Calculated properties

* monoclinic KSbS₂ (C2/c, #15): HSE06+D3 formation energy from the elements -0.8 eV per atom
* cubic LaPd₂ (Fd3̄m, #227): DFT (PBE) formation energy from the elements -0.8 eV per atom
* KCdScTe3 (R3m): hybrid DFT (HSE06) formation energy from the elements -1.1 eV per atom
* orthorhombic Ca₂Y₂SiS₃ (Pmmn, #59): DFT (r2SCAN) formation energy from the elements -1.8 eV per atom